Crystal & Case & Functional & Remark & O K-edge absorption cross section at the 1st of 3 peaks [Mb] & Peak absorption cross section at the oxygen K edge (2nd peak out of 3) [Mb] & O K-edge XANES intensity at the top of peak 3 of 3 (as a cross section) [Mb] \\
\hline
low-density non-crystalline InGaZnO$_4$ (mass density 5.53 g/cm³) & O atom (neighbours Ga at 1.80 Å (which has 4 O), Zn at 1.99 Å (4 O), In at 2.17 Å (5 O)), quenched structure 4, no defects, broadening of 1 eV, energy axis shifted so the ZnO peak matches experiment & r2SCAN with half a core hole & not checked against measurements; a learned potential made the glass & 0.81 & 0.82 & 0.95 \\